DFT results

hybrid DFT (HSE06) gives cubic Al1 Ca1 F6 (space group Fm-3m) (uniaxial strain ∥ [111]: +1.5%) a volume of 16.6 A^3/atom.

GFN1-xTB (tight binding) gives tetragonal Al1 Ga2 In1 P4 (space group P-4m2) ((001) in-plane biaxial strain of -0.5%) a strain energy Es of 0.356 meV per atom and a half-trace of the in-plane stress tensor (compression negative) of -0.495 GPa.

hybrid DFT (HSE06) gives trigonal Ge2 O6 Sn1 (space group P-31m) a calculated band-gap energy of 3.46 eV.

MS-B86bl predicts that orthorhombic barium zinc fluoride (BaZnF₄) (space group Cmcm) (remark: doubtful: it includes the strain energy of another functional's geometry) has an enthalpy of formation of -2.92 eV atom⁻¹.

PET-OMat-S (machine-learned potential) predicts that rhombohedral As1 Sb1 Sn1 Zn1 (space group R3m) has an elastic stiffness coefficient c44 of 12.17 GPa, a Hill-averaged Poisson ratio of 0.292, a longitudinal wave speed cL in a polycrystal of 3.500 km s⁻¹, a S-wave velocity of the polycrystalline material of 1.897 km s⁻¹ and a Debye temperature from elastic constants of 204.1 K.

DFT (PBEsol) gives cubic Cu2 Ru1 Ti1 (space group F-43m) (remark: without LO-TO splitting) a highest Γ-point phonon frequency of 234 cm^-1.

MACE-MPA-0 (machine-learned potential) gives tetragonal Co1 Fe1 La1 P2 (space group I-4m2) an enthalpy of formation of -1.00 eV atom⁻¹.

r2SCAN+rVV10 gives monoclinic Ba1 Cu2 Se2 Si1 Te2 (space group C2) an enthalpy of formation of -0.71 eV atom⁻¹.

mBEEF predicts that Cs2PbCl6 (space group P-3m1) has a calculated minimum direct energy gap of 1.823 eV.

WC predicts that K2AuCuS2 (space group C2/m) (remark: doubtful: it includes the strain energy of another functional's geometry) has an enthalpy of formation of -0.71 eV atom⁻¹.

DFT (LDA) gives orthorhombic calcium dioxide (CaO₂) (space group Cmcm) a volume of 13.2 A^3/atom.

DFT (r2SCAN) gives Mg2YFe2 (space group I4/mmm) a D(E) averaged from about 0.2 eV below to about 0.2 eV above EF of 0.574 states/eV per atom, a spin polarisation in the vicinity of the Fermi level of -22.22 % and a largest local spin magnetic moment μ_spin of 2.473 μB.